We ran transition-state theory on r2SCAN+rVV10 on the reaction SiH(NMe2)3 → Si(NMe2)3* + H* (SiH(NMe2)3 = tris(dimethylamino)silane) at a full inhibitor layer of butanethiol (bound by BuSH → C4H9S* + ½ H2; 6.1 per nm²) on bare W(110) (1.48 nm² cell, gas at 10 Pa) (remark: not checked against measurements; from a constrained structure, not a true saddle; the final products' energy is unknown; the inhibitors move aside, over an unknown barrier; with estimated vibrations) and found that its log₁₀ of the net reaction rate per surface site (s⁻¹) at 150 °C, side reactions ignored is -89.8, its log₁₀ of the net reaction rate per surface site (s⁻¹) at 250 °C, side reactions ignored is -73.4 and its log₁₀ of the net reaction rate per surface site (s⁻¹) at 350 °C, side reactions ignored is -62.3. We ran transition-state theory on HSE06-D3(BJ)//r2SCAN+rVV10 on the reaction O-H* + RuCp2 → O-Ru(C5H5)* + CpH (RuCp2 = bis(cyclopentadienyl)ruthenium) on dried a-SiO2 substrate with strained Si exposed at the surface and free OH at 1.4 groups/nm² (lateral cell area 1.45 nm², under 10 Pa of gas) (remark: r2SCAN+rVV10 missed its lab check on sticking probabilities; one patch of a glass that a learned potential made; the slab has a lower form) and found that its log₁₀ of the net reaction rate per surface site (s⁻¹) at 150 °C, side reactions ignored is -18.9, its log₁₀ of the net reaction rate per surface site (s⁻¹) at 250 °C, side reactions ignored is -14.3, its log₁₀ of the net reaction rate per surface site (s⁻¹) at 350 °C, side reactions ignored is -11.4 and its log₁₀ of the net reaction rate per surface site (s⁻¹) at 450 °C, side reactions ignored is -9.5.